Calculated properties

formula, system, method, remark, E_elec(products) − E_elec(reactants) [eV], "ΔG_rxn (200 °C, each gas at 1 bar) [eV]", "ΔG_rxn (300 °C, each gas at 1 bar) [eV]", "ΔG_rxn (400 °C, each gas at 1 bar) [eV]"
reaction 2 Ru(Me-amd)2(CO)2(g) + 4 SiHCl3(g) → Ru2Si3(s) + SiCl4(g) + 4 CH3NCCH2(g) + 4 HCN(g) + 4 CO(g) + 4 H2(g) + 8 HCl(g), "Me-amd: N,N'-dimethylacetamidinate", RPBE//rev-vdW-DF2, "this method missed its lab check, putting depositions too far uphill", 17.50, 2.38, -0.30, -2.99